Compound	Space group	System	Method	Remark	Si impurity formation energy, referenced to bulk Si and bulk Cu [eV]
CuAl2	I4/mcm	Si on Cu's site	PBEsol on r²SCAN geometries	not checked against measurements	0.70